Computed values

Crystal & Space group & Case & Theory & Remark & Result \\
\hline
Ru2PdNi3GeSi2 & Amm2 & Amm2 order with 33% unlike pairs & PBEsol & - & volume 12.2 Å³/atom \\
Ru2NiCu5 & P3m1, no. 156 & - & vdW-DF-C09 & - & theoretical band gap 0.00 eV \\
Mg3Al2P4 & C2/c, no. 15 & at a pressure of 1.5 GPa & mTASK & - & onset of strong absorption (10 per μm) 4.151 eV; reflectance at 589 nm 20.32 %; refractive index at 589 nm 2.642; extinction coefficient at 589 nm 0.000; refractive index at 193 nm 2.781; extinction coefficient at 193 nm 2.669 \\
SiSb4S7 & P-3m1, no. 164 & - & rev-vdW-DF2 & - & elastic constant C33 43.26 GPa; elastic constant C44 23.36 GPa; Poisson's ratio (Hill average) 0.227 \\
MnPtS2 & R-3m, no. 166 & NM calculation & mBEEF & doubtful: it includes the strain energy of another functional's geometry & energy relative to the ferromagnetic start 996.9 meV per Mn atom \\
ordered GaAs0.75Sb0.25 & P-4m2, no. 115 & fixed In4As3Sb cell & PBEsol & - & elastic constant C44 30.28 GPa; Poisson's ratio (Hill average) 0.059; longitudinal speed of sound in a polycrystal 3.628 km/s; transverse speed of sound in a polycrystal 2.483 km/s; elastic Debye temperature 260.5 K \\
Cd3Sn2SeTe4 & R3m, no. 160 & - & r2SCAN & doubtful: the cell's symmetry or starting geometry may have kept it from a lower structure & formation energy -0.38 eV/atom \\
YPdAl5 & P4/mmm & - & LDA+U & - & density of states within about 0.2 eV of the Fermi level 0.307 states/eV per atom \\